First-principles data

AuCu3-type In$_{3}$Sc was studied in r2SCAN, where its formation energy equals -0.4 eV atom⁻¹.
Within a learned potential, on a structure that the potential relaxed and DFT didn't, monoclinic Co$_{2}$ZnO$_{4}$ (No. 10) is found to have a volume of the MLFF-optimized structure without DFT optimization of 9.38 Å^3/atom, an energy of formation ΔE$_{f}$ from a machine-learned interatomic potential at the geometry optimized with that potential rather than DFT of -1.371 eV atom⁻¹ and a MLIP energy above competing phases (MLIP-relaxed structure, no DFT relaxation) of 183 meV/atom.